crystal  space group  theory  remark  net magnetic moment μ [μ_B/atom]
ScBO3  Pnma  r2SCAN meta-GGA  -  0.00
HfTa2GeC2  P63/mmc, #194  r2SCAN meta-GGA  -  0.00
MgPt2O4(OH)2  P63/m, #176  r2SCAN meta-GGA  -  0.00
Ti2V8Cd2Al4C5  P-3m1, #164  r2SCAN meta-GGA  -  0.00
MgZrAs2  P63mc, #186  r2SCAN meta-GGA  -  0.00
Ca3Tm2Ge3O12  Ia-3d, #230  r2SCAN meta-GGA  4f moments left out  0.00
ordered Sn0.25Ge0.25Si0.5  I-42d, #122  r²SCAN+rVV10  -  0.00
Ba15Lu15ScIr4O45  P1, #1  r2SCAN meta-GGA  -  0.00